Calculations on La substituting for Gd (18-fold site) in Gd2Ni12As7 in P-6 (1 in 4) with r²SCAN yield a substitution energy of 0.1 eV.

Calculations on Pb substituting for Ag in Y3Ag2Al in P4/mmm (1 in 8) with r²SCAN-L (remark: doubtful: it includes the strain energy of another functional's geometry) yield a substitution energy of -0.4 eV.

With TM, we obtain for Ba substituting for Rb (10-fold site) in Rb5CoTeO2 in P4/mmm (1 in 20) (remark: doubtful: it includes the strain energy of another functional's geometry) a substitution energy of -0.4 eV.

With BEEF-vdW, we obtain for Al incorporated on the Zn sublattice (Al_Zn) in Ru-Zn compound RuZn₄ in #87 (1 out of 20) (remark: doubtful: it includes the strain energy of another functional's geometry) a substitution energy of -0.6 eV.

With r²SCAN+rVV10, we obtain for Ga incorporated on the Co sublattice (Ga_Co) in Ca₂CoC₂N₂ in #72 (1 out of 4) a substitution energy of 2.6 eV.

Calculations on Cl incorporated on the As sublattice (Cl_As) in cadmium diarsenide in #98 (1 out of 16) with r²SCAN+D4 (remark: doubtful: it includes the strain energy of another functional's geometry) yield a substitution energy of 0.5 eV.

With PET-MAD-S 1.6 (machine-learned potential), we obtain for Cd incorporated on the Al sublattice (Cd_Al) in Mo-Ru-Ag-Al compound Mo₅RuAgAl in #25 (1 out of 4) a substitution energy of 2.6 eV.

With GGA-PBEsol, we obtain for Sn incorporated on the As sublattice (Sn_As) (site 6 of 6) in InGa₃Al₂As₆ (indium gallium aluminum arsenide) in #1 (1 out of 12) a substitution energy of 2.0 eV.

With MACE-MPA-0 (machine-learned potential), we obtain for Se incorporated on the Ge sublattice (Se_Ge) in chalcopyrite cadmium germanium diphosphide (1 out of 8) a substitution energy of 1.6 eV.

With HSE06, we obtain for Ge incorporated on the Al sublattice (Ge_Al) in B8 aluminium arsenide (1 out of 24) a substitution energy of 1.3 eV.

Calculations on Zn incorporated on the Al sublattice (Zn_Al) in Pb₂AlTaO₆ (lead aluminum tantalum oxide) in #148 (1 out of 4) with GAM yield a substitution energy of 4.4 eV.

With MS0, we obtain for Hf incorporated on the Zr sublattice (Hf_Zr) in ZrPd₃Ge₂ (zirconium palladium germanide) in #26 (1 out of 4) (remark: doubtful: it includes the strain energy of another functional's geometry) a substitution energy of 0.3 eV.

With r²SCAN+SOC, we obtain for Ir incorporated on the Al sublattice (Ir_Al) (site 3 of 3) in W-Al compound WAl₅ in #182 (1 out of 30) (remark: doubtful: it includes the strain energy of another functional's geometry) a substitution energy of -0.8 eV.

With TM, we obtain for Sr incorporated on the La sublattice (Sr_La) in La-Y-In compound LaYIn₆ in #123 (1 out of 4) (remark: doubtful: it includes the strain energy of another functional's geometry) a substitution energy of 0.9 eV.

Calculations on Pd incorporated on the Pt sublattice (Pd_Pt) (site 2 of 4) in Hf-Pt-Zn compound Hf₂Pt₉Zn in #123 (1 out of 18) with GGA-PBEsol yield a substitution energy of 0.2 eV.

Calculations on Te incorporated on the S sublattice (Te_S) (next to 2 Al) in AcAlS₃ (actinium aluminum sulfide) in #12 (1 out of 18) with HSE06 (remark: doubtful: it includes the strain energy of another functional's geometry) yield a substitution energy of 1.9 eV.

Calculations on N substituting for S (site 4 of 5) in Sn2Mo2S7Te in Cm (1 in 28) with GGA-PBEsol yield a substitution energy of 1.2 eV.

With PET-OMat-S (machine-learned potential), we obtain for Ta incorporated on the Sn sublattice (Ta_Sn) (site 1 of 2) in Ca₂Sn₃O₈ (calcium tin oxide) in #12 (1 out of 6) a substitution energy of -3.0 eV.

With PET-OMat-S (machine-learned potential), we obtain for Y substituting for Ba (11-fold site) in Ba2InTe4 in P21/m (1 in 8) a substitution energy of 0.7 eV.

Calculations on Bi incorporated on the Sb sublattice (Bi_Sb) in Ga₄SnSb₂Se in #121 (1 out of 10) with PBEsol+D3(BJ) (remark: doubtful: it includes the strain energy of another functional's geometry) yield a substitution energy of 0.4 eV.

Calculations on Al incorporated on the Si sublattice (Al_Si) in TiPdSi (titanium palladium silicide) in #62 (1 out of 8) with AM05 (remark: doubtful: it includes the strain energy of another functional's geometry) yield a substitution energy of 1.2 eV.

With SevenNet-0 (machine-learned potential), we obtain for Ti incorporated on the Y sublattice (Ti_Y) (site 2 of 4) in Y-Pd-Ni compound Y₆PdNi in #26 (1 out of 24) a substitution energy of 0.8 eV.

With HSE06, we obtain for Zr substituting for Sc in ScCuGa2 in P4/mmm (1 in 8) (remark: doubtful: it includes the strain energy of another functional's geometry) a substitution energy of -0.3 eV.

Calculations on Na incorporated on the Zr sublattice (Na_Zr) (site 1 of 3) in Zr₅NbC₅ (zirconium niobium carbide) in #12 (1 out of 15) with r²SCAN+D3(BJ)-ATM (remark: doubtful: it includes the strain energy of another functional's geometry) yield a substitution energy of 3.6 eV.

With GGA-PBEsol, we obtain for Cu incorporated on the Cr sublattice (Cu_Cr) in V-W-Cr compound V₅W₂Cr in #139 (1 out of 4) a substitution energy of 0.6 eV.

With vdW-DF3-opt1, we obtain for In incorporated on the Al sublattice (In_Al) in AgAlSe₂O₈ in #12 (1 out of 4) (remark: doubtful: it includes the strain energy of another functional's geometry) a substitution energy of 4.1 eV.

With GGA-PBEsol, we obtain for Ga substituting for Al in Co3Al2Si in P4/mmm (1 in 8) a substitution energy of 0.6 eV.

Calculations on Ga incorporated on the Al sublattice (Ga_Al) (site 1 of 3) in MgAl₆HfN₈ (magnesium aluminum hafnium nitride) in #12 (1 out of 12) with HSE06 (remark: doubtful: it includes the strain energy of another functional's geometry) yield a substitution energy of 2.6 eV.

With r²SCAN, we obtain for Ge incorporated on the Sb sublattice (Ge_Sb) (site 5 of 7) in In₄Al₃Sb₇ (indium aluminum antimonide) in #8 (1 out of 21) (remark: doubtful) a substitution energy of 0.8 eV.

With r²SCAN+SOC, we obtain for Ag incorporated on the Ru sublattice (Ag_Ru) in Ru-Ni-Cu compound RuNiCu in #156 (1 out of 9) (remark: doubtful: it includes the strain energy of another functional's geometry) a substitution energy of 0.7 eV.

With SevenNet-l3i5+D3(BJ) (machine-learned potential), we obtain for Hf incorporated on the Sc sublattice (Hf_Sc) (site 3 of 3) in Sc₅AlN₆ (scandium aluminum nitride) in #164 (1 out of 20) a substitution energy of -0.4 eV.

Calculations on Si incorporated on the Ge sublattice (Si_Ge) in Ba₄GeP in #70 (1 out of 4) with LDA (remark: doubtful: it includes the strain energy of another functional's geometry) yield a substitution energy of 0.5 eV.